First-principles data

With r2SCAN+rVV10, we obtain for the etch step *Co + *Cl → CoCl(g) (the Co is an adatom, and takes Cl from the terrace) on Cl-covered Co(0001) (1.2 Cl atoms per nm² on the terrace) (0.84 nm² cell) a Co-Cl separation at the saddle point (bond formed in the reaction) of 2.35 Å, a r‡(Co-Cl), shorter of two cleaved bonds of 2.52 Å, a Co-Cl distance at the transition state, a bond that the reaction breaks, longer of two of 3.17 Å and a lower bound on the imaginary frequency of the transition state of 43 1/cm.
Calculations on an In atom (bonded to 5 O; 3.51 Å from the defect) at an O vacancy holding two H (charge +2; as one H on metal and a hydroxyl; the missing O was bonded to 1 In, 1 Ga and 2 Zn; nearest metals Ga at 1.9 Å, Zn at 2.1 Å, Zn at 2.5 Å, In at 2.6 Å and Ga at 3.5 Å) in a-InGaZnO4 (cooling rate 3 K/ps) with r2SCAN (remark: such values missed their lab check, which had only other elements; a learned potential made the glass; includes a lasting rearrangement of the glass) yield a C_Q(¹¹⁵In) of 178 MHz and an asymmetry parameter η of the electric field gradient tensor of 0.21.
Calculations on one H2 molecule in MgSiO3 in the amorphous state (at one cell's bottleneck, in a ring of 1 Mg, 4 Si and 5 O atoms, centred 1.74 Å from the nearest atom of the undisturbed glass, closest contact H to O 2.10 Å, at the transition state) with r2SCAN+rVV10 (remark: a learned potential made the glass) yield a net Bader charge on the molecule of -0.03 e, a molecular bond length of 0.736 Å, a Δr_max of the host atoms of 0.49 Å and a strain energy stored in the glass of 0.46 eV.
With ωB97M(2)//PBE0-D3(BJ), we obtain for the gas-phase reaction ZrCp(OiPr)3 → ZrCp(OiPr)2 + OiPr (remark: not checked against measurements) a bond dissociation enthalpy (BDE) at 298 K of 455.9 kJ mol⁻¹.
With r2SCAN+rVV10, we obtain for the Mo_Te substitution with a neighbouring V_Te on the far side of free-standing 1L 2H-MoTe2 (remark: such values missed their lab check) a charge-state transition level (+1/+2) referenced to the VBM of -0.53 eV, a charge-state transition level (+1/+2) under the CBM of 1.70 eV, a defect level ε(+2/+1) with respect to the vacuum level of -5.61 eV, a charge-state transition level (0/+1) referenced to the VBM of 0.14 eV, a charge-state transition level (0/+1) under the CBM of 1.03 eV and a defect level ε(+1/0) with respect to the vacuum level of -4.93 eV.
With ωB97X-D3(BJ), we obtain for gaseous CFCl2⁻ (singlet, anion of: dichlorofluoromethyl radical) a harmonic vibrational wavenumber (mode 1 of 6, in increasing order) of 219 1/cm, a harmonic vibrational wavenumber (mode 2 of 6, in increasing order) of 280 1/cm, a harmonic vibrational wavenumber (mode 3 of 6, in increasing order) of 361 1/cm, a harmonic vibrational wavenumber (mode 4 of 6, in increasing order) of 531 1/cm, a harmonic vibrational wavenumber (mode 5 of 6, in increasing order) of 573 1/cm and a harmonic vibrational wavenumber (mode 6 of 6, in increasing order) of 948 1/cm.
Calculations on gaseous GeMe3(OSiMe3) (name: trimethyl(trimethylsiloxy)germane) with ωB97X-D3(BJ) yield a Ge Hirshfeld charge of 0.48 e, a Hirshfeld charge on each CH3 ligand of -0.08 e and a Hirshfeld charge on the trimethylsiloxo ligand of -0.25 e.
Calculations on the reaction Hacac → acac* + H* (by O-H scission; Hacac = acetylacetone (enol)) on amorphous WO3 with 4.1 OH/nm² (model of the native oxide on W) (1.46 nm² cell, gas at 10 Pa) with transition-state theory on HSE06-D3(BJ)//r2SCAN+rVV10 (remark: r2SCAN+rVV10 missed its lab check on sticking probabilities; from a constrained structure, not a true saddle; one patch of a glass that a learned potential made; with estimated vibrations) yield an Arrhenius E_a of the reaction from the adsorbed state at 250 °C of 0.82 eV, a log10 of the rate constant from the adsorbed state in s⁻¹ at 250 °C of 5.1, a log10 k_r (reverse reaction, k_r in s⁻¹) at 250 °C of 4.1 and a log10(forward TOF / s⁻¹) at 250 °C, without the back reaction of -0.3.
With HSE06-D3//r2SCAN+rVV10, we obtain for BH3 adsorbed on α-cristobalite SiO2(101) with 4.9 single silanols per nm² (coverage 0.61 per nm², intact) (remark: the same calculation in r2SCAN+rVV10 missed its lab check; counts from the monomer, though the vapour can be largely dimers) an adsorption energy, defined as E(adsorbate/surface) − E(surface) − E(free adsorbate) of -0.96 eV.
With r2SCAN+rVV10, we obtain for a short-circuited SrRuO3/PbTiO3/SrRuO3 (001) capacitor with a tetragonal P4mm film and RuO2-terminated electrodes (17 cation planes thick, ending in PbO, at -3% biaxial strain, cubic perovskite SrRuO3 strained to fit the film, abrupt single-domain model, planes counted from the interface that the polarization points away from) (remark: not checked against measurements) an out-of-plane component of the cation–anion relative polar displacement for cation layer 7 of 0.59 Å, an out-of-plane component of the cation–anion relative polar displacement for cation layer 8 of 0.44 Å, an out-of-plane component of the cation–anion relative polar displacement for cation layer 9 of 0.59 Å, an out-of-plane component of the cation–anion relative polar displacement for cation layer 10 of 0.44 Å, an out-of-plane component of the cation–anion relative polar displacement for cation layer 11 of 0.60 Å and an out-of-plane component of the cation–anion relative polar displacement for cation layer 12 of 0.45 Å.
Calculations on the 30 In atoms in amorphous In-Ga-Zn-O (In:Ga:Zn = 5:1:6) (defect-free, quenched sample 1) with r2SCAN (remark: not checked against measurements; a learned potential made the glass) yield a site-to-site standard deviation of the initial-state indium 1s core-level shift of 0.25 eV, a lowest initial-state In 1s BE shift relative to the site average of -0.52 eV and a max. initial-state In 1s BE shift (vs. the mean of these In atoms) of 0.34 eV.
With ωB97M-V//ωB97X-D3(BJ), we obtain for the gas-phase dissociation Hf(iPr)Cl3⁻ → HfCl3 + iPr⁻ (remark: not checked against measurements) a dissociation energy at 0 K of 4.11 eV.